First-principles data

Crystal	Symmetry	System	Theory	Remark	Result
polar orthorhombic (Pca21) ZrO2 with Mg on 3.12% of the cation sites and compensating vacancies on 1.56% of the O sites	-	(001)-oriented film at +1% biaxial strain, single Zr31MgO63 special quasirandom structure	DFT (LDA)	not checked against measurements	computed energy gap (counting any defect levels) 3.55 eV
H atom transfer from adsorbed CH3 to the Al-terminated Al3Ti(110) surface, leaving CH2*	-	-	harmonic transition-state theory on optB88-vdW//rev-vdW-DF2	the same calculation in rev-vdW-DF2 missed its lab check on barriers	decadic logarithm of the forward rate coefficient in s⁻¹ at 200 °C 2.2; decadic logarithm of the forward rate coefficient in s⁻¹ at 300 °C 3.9; decadic logarithm of the forward rate coefficient in s⁻¹ at 400 °C 5.1; log10 k_b (s⁻¹ per site, unit coverages) at 300 °C 5.6
a-InGaZnO (In:Ga:Zn = 5:1:3)	-	O atom (neighbours Ga at 1.86 Å (which has 4 O), Zn at 1.97 Å (4 O), In at 2.19 Å (5 O), In at 2.35 Å (6 O); 3.06 Å from the defect) at an O vacancy holding one H (charge 0; as H on metal; the missing O was bonded to 2 In, 1 Ga and 1 Zn; nearest metals In at 2.0 Å, In at 2.0 Å, In at 2.6 Å, In at 3.3 Å and Ga at 3.5 Å)	HSE06 on r2SCAN geometries	a learned potential made the glass; the structure isn't a minimum in HSE06; it may ionize in a larger cell; this form is never the stable one in HSE06	s contribution to the local spin moment in the PAW sphere 0.005 electrons; p-projected spin density integrated over the atomic PAW sphere 0.040 electrons
the reaction Al(hfac)(CH3)2* → Al(CH3)2* + hfac* on Ru(0001)	-	hfac: hexafluoroacetylacetonate	harmonic transition-state theory on r2SCAN+rVV10//rev-vdW-DF2	the same calculation in rev-vdW-DF2 missed its lab check on barriers; only an estimate, as no saddle converged; further bonds break past the saddle	decadic logarithm of the forward rate coefficient in s⁻¹ at 200 °C 4.0; decadic logarithm of the forward rate coefficient in s⁻¹ at 300 °C 5.8; decadic logarithm of the forward rate coefficient in s⁻¹ at 400 °C 7.1; log10 k_b (s⁻¹ per site, unit coverages) at 300 °C 11.0; log₁₀ of the surface reaction probability per collision from the gas phase at 300 °C 0.0
antipolar orthorhombic (Pbca) Hf0.5Zr0.5O2 with Sc on 12.5% of the cation sites and Ta on 12.5% of the cation sites	-	stress-free, one quasi-random Hf12Zr12Sc4Ta4O64 cell	DFT (LDA)	not checked against measurements	smallest pseudocubic lattice constant 4.938 Å; b_pc (a_pc ≤ b_pc ≤ c_pc) 4.994 Å; length of the longest pseudocubic cell edge 5.167 Å
interstitial H in amorphous InGaZnO4	-	mean over sites	DFT-HSE06	a learned potential made the glass; not checked against measurements; some of its traps are shallow in r2SCAN, and may ionise in a larger cell	E_rel of OH next to two trapped electrons (charge -1, hydride taken as zero) -0.35 eV
titanium silicide TiSi2	Fddd	ruthenium-for-titanium substitution, lattice parameters ordered a < b < c	DFT-PBEsol	not checked against measurements	relative formation energy of Ru (most stable site = 0) under extreme Ti-rich conditions, at which a native defect forms at no energy cost 0.00 eV; relative formation energy of Ru (most stable site = 0) under extreme Si-rich conditions, at which a native defect forms at no energy cost 0.00 eV; defect formation energy relative to the lowest-energy Ru site, with chemical potentials halfway between their extremes 0.00 eV
gaseous Ti(C5Me5)⁻	-	triplet, anion of: (pentamethylcyclopentadienyl)titanium	PBE0-D3(BJ)//ωB97X-D3(BJ)	the singlet is spin-contaminated, so the true gap is probably about twice this; a ground state's spin is unsure	singlet–triplet splitting ΔE_ST (singlet minus triplet, no ZPE) 0.33 eV
indium phosphide InP	-	silicon-for-phosphorus substitution, at the chemical-potential limit giving the lowest formation energy, Δμ(Si) = 0 eV, Δμ(P) = -0.71 eV (elemental references)	r2SCAN+rVV10 with HSE06 band edges	not checked against measurements	formation energy E_f of the defect with charge 0 for a Fermi level at the top of the valence band 1.57 eV; formation energy E_f of the defect with charge -1 for a Fermi level at the top of the valence band 1.76 eV; defect formation enthalpy with the Fermi energy at midgap 1.06 eV
polar orthorhombic (Pca21) Hf0.5Zr0.5O2 with Sm on 12.5% of the cation sites and compensating vacancies on 3.12% of the O sites	-	σ = 0, Hf14Zr14Sm4O62 SQS (one configuration), monodomain, direction 1 = longest axis, direction 3 = +P defined from the fluorite structure	r2SCAN+rVV10	not checked against measurements; the polar phase is strongly distorted	elastic constant C44 69 GPa; elastic constant C55 66 GPa; elastic constant C66 81 GPa
missing O atom near the interface of amorphous Al2O3 with amorphous InGa3Zn2O8	-	2.3 Å into the amorphous InGa3Zn2O8 from interface 2, total charge +2, reaction: H in the O vacancy + H on a nearby anion → the vacancy + H2	HISS	one path at one site in one model; the H2 is bound to the site; may include a change elsewhere in the stack; more than one step, with one saddle converged; the reactants have a lower arrangement; not checked against measurements	E_a,fwd 1.54 eV
hafnium zirconium oxide HfZrO4	Pc	aluminum-for-hafnium substitution complexed with an aluminum-for-zirconium substitution, polar orthorhombic phase, Hf and Zr in alternate (001) planes, charge -2, atom: Al with 6 O at 1.88 to 2.16 Å, part of the defect	r2SCAN ΔSCF	such values missed their lab check, which had only other elements	Al 2p binding energy minus that of aluminum substituting for hafnium in charge state -1 -0.42 eV; Al 2p BE shift due to initial-state effects, relative to the Al-on-Hf defect at q = -1 -0.45 eV; final-state component of the Al 2p CLS (vs. Al_Hf with q = -1) 0.03 eV
the gas-phase dissociative ionization e⁻ + BH2(tBu) → BH2 + tBu⁺ + 2 e⁻	-	-	ωB97M-V//ωB97X-D3(BJ)	not checked against measurements	thermochemical threshold E_th(0 K) 10.73 eV
GaN(10-10) fully covered with Ga–NH2 and N–H groups (one adsorbate per top-layer Ga or N)	-	band of the symmetric N-H stretch of weakly hydrogen-bonded NH2 bonded to Ga (6 modes per cell), cell area 1.0 nm²	DFT-PBEsol	not checked against measurements	surface-normal component of the infrared intensity per cell 0.0 km/mol
the reaction Si2H6* → SiH3SiH2* + H* on Si-terminated tetragonal MoSi2(112) precovered with 12.1 O per nm²	-	1.24 nm² cell	harmonic transition-state theory on rev-vdW-DF2	this method missed its lab check on clean surfaces' barriers; the layer has a lower arrangement that the search missed; the surface itself rearranges; may include a further rebuilding of the surface	log10 γ (reaction probability per gas-phase collision with the surface, no blocking by the layer, 300 °C) -8.1
an O vacancy in amorphous In-Ga-Zn oxide (In:Ga:Zn = 4:1:1)	-	174-atom sample no. 1	DFT-HSE06	a learned potential made the glass; not checked against measurements; the highest saddle's energy is only estimated	long-range diffusion barrier relative to the most stable site, q = +2 1.40 eV